DFT results

[r²SCAN+rVV10] a single B adatom on bare Ge(100), with buckled dimers (p(2×2)) (remark: a lower site may have been missed; the adatom is metastable, as it's lower once it enters or rearranges the surface): nearest-neighbor Ge distance at the lowest-energy site = 1.99 Å, Δz from the clean surface's topmost atom, at the most stable binding site = 0.13 Å, Bader charge in the ground-state adsorption site = -0.35 e, magnitude of the adatom's Hirshfeld magnetic moment (spin only) at the lowest-energy site = 0.04 μ_B